Calculated properties

At the PET-OMat-S+D3(BJ) (machine-learned potential) level, SnTeSe₄ [C2/m] shows a volume per atom of 26.3 Å³/atom.
At the DFT-PBEsol level, CdZn₃Te₄ [P-4m2] (-1.6% biaxial strain parallel to (001)) shows a theoretical energy gap of 1.01 eV.
According to DFT-PBEsol, Ca3Nb2O8 [C2/m] (remark: without LO-TO splitting) has a highest phonon wavenumber at q = 0 (without LO–TO splitting) of 875 1/cm.
According to r²SCAN-L, Pd₅Sn [C2/m] has an enthalpy of formation of -0.34 eV/atom.
At the PBE0 level, Sn₆Si₃Ge [R3m] (3 GPa) shows a volume per atom of 27.5 Å³/atom.
According to HSE12, LaYGaAl [F-43m] has a near-Fermi-level density of states (DOS, window half-width ≈ 0.2 eV) of 0.293 states/eV per atom and a ⟨v_F⟩ of 6.692 10⁵ m/s.
According to BEEF-vdW, Mg₂CuGaTe₄ [I-42m] has a volume per atom of 31.9 Å³/atom.
At the DFT-HSE06 level, SrAgZnAl2 [Imm2] shows a theoretical energy gap of 0.00 eV.
According to DFT-r2SCAN, TiSi₅C₆ [R3] has a static dielectric constant κ of 13.0.
According to BEEF-vdW, 1T-NbSe₂ (8 GPa) has a near-Fermi-level density of states (DOS, window half-width ≈ 0.2 eV) of 0.524 states/eV per atom and a ⟨v_F⟩ of 5.390 10⁵ m/s.
At the N12 level, Pd₂Al [C2/m] shows a volume per atom of 14.6 Å³/atom.
According to revTPSS, HfGaAl₂ [P4/mmm] (remark: doubtful) has a ⟨v_F⟩ of 7.436 10⁵ m/s.
At the r²SCAN+rVV10 level, GaSb₃Se₄Te₂ [R3m] (+1.6% biaxial strain parallel to (0001)) shows a total energy per atom referenced to zero strain of 3.732 meV/atom and an average in-plane stress (σ_xx + σ_yy)/2 (tensile > 0) of 1.361 GPa.
According to rVV10, Ta₄Se₃S₅ [P3m1] has an elastic stiffness c33 of 51.13 GPa, an elastic stiffness c44 of 13.54 GPa and an isotropic Poisson ratio (VRH) of 0.237.
According to DFT-PBEsol, Ag₂HgHfSTe₃ [Cm] has a lowest zone-center optical phonon frequency (negative if imaginary) of 21.69 1/cm.
According to DFT-PBEsol, Sc₂BAlN₄ [P3m1] has an enthalpy of formation of -1.18 eV/atom.
At the WC level, ZrTiPd2Cu2Al2 [P-4m2] shows a near-Fermi-level density of states (DOS, window half-width ≈ 0.2 eV) of 0.471 states/eV per atom.
At the BEEF-vdW level, Si₂CSn [Fmm2] (+1.5% biaxial strain parallel to (010)) shows a theoretical energy gap of 0.00 eV.
According to evGW0@r²SCAN, SiC [Imm2] (+1.6% biaxial strain parallel to (100)) has a theoretical minimum direct energy gap of 2.463 eV. Experimentally, unstrained SiC (3C, F-43m) has a smallest direct gap of 6.0 eV (298 K).
According to PBE0, Ba4Cd2BiAs3 [Cm] has an energy relative to the composition-weighted average of Ba₂CdBi₂ and Ba₂CdAs₂ in their Cmc21 forms of 7.922 meV/atom.
At the DFT-PBEsol level, BeCd4Se5 [I-4] (remark: doubtful) shows an average high-frequency dielectric constant of 7.525, an average lattice thermal conductivity at 300 K of 4.412 W m⁻¹ K⁻¹, a κ_L (⊥ c, 300 K) of 4.545 W m⁻¹ K⁻¹, a κ_ph ∥ c at 300 K of 4.145 W m⁻¹ K⁻¹, a mean κ_lat of the monoisotopic crystal at T = 300 K of 4.479 W m⁻¹ K⁻¹ and a long-wavelength index of refraction (isotropic average) of 2.743.
According to DFT-r2SCAN, BaCu₂O₂ [I4₁/amd] (6 GPa) (remark: without LO-TO splitting) has a highest phonon wavenumber at q = 0 (without LO–TO splitting) of 630 1/cm.
According to DFT-HSE06, SrZn2F6 [P-31m] (+1% uniaxial strain along [1-100]) has a theoretical energy gap of 7.12 eV.
At the HISS level, YAlO3 [Pnma] (-0.8% biaxial strain in the (001) plane) shows a theoretical minimum direct energy gap of 8.222 eV.
At the PET-OMat-S (machine-learned potential) level, BaIr2As2 [I4/mmm] (remark: without LO-TO splitting) shows a highest phonon wavenumber at q = 0 (without LO–TO splitting) of 247 1/cm.
According to DFT-r2SCAN, RbSnInBr₄Cl₂ [C2] has a volume per atom of 37.2 Å³/atom.
According to DFT-PBEsol, La6AsP3Se2 [C2] (+2.4% biaxial strain in the (100) plane) has a lowest zone-center optical phonon frequency (negative if imaginary) of 88.41 1/cm.
At the DFT-PBEsol level, Mg₃ZrTi₂Pd₆ [Immm] shows a near-Fermi-level density of states (DOS, window half-width ≈ 0.4 eV) of 0.781 states/eV per atom, a highest Γ-point phonon frequency of the simulation cell of 301.4 1/cm and an energy relative to the composition-weighted average of MgZrPd₂ and MgTiPd₂ in their Fm-3m forms of 3.302 meV/atom.
At the DFT-HSE06 level, La₂Cu₂GeGa [P-6m2] shows a theoretical energy gap of 0.00 eV.
According to DFT-PBEsol, Rb₂PdH₂ [I4/mmm] has a volume per atom of 22.8 Å³/atom.
At the DFT-r2SCAN level, NaAgHgSiSeTe₃ [P1] shows a reciprocal of the direction-averaged inverse hole effective mass of 0.796 m0, a Hill shear modulus of 8.29 GPa, an E_VRH of 22.28 GPa, a highest Γ-point phonon frequency of the simulation cell of 410.2 1/cm, an isotropic Poisson ratio (VRH) of 0.343 and a longitudinal acoustic velocity (polycrystalline average) of 2.520 km s⁻¹.
At the DFT-r2SCAN level, PtAgCu₂ [I4/mmm] shows an enthalpy of formation of -0.06 eV/atom.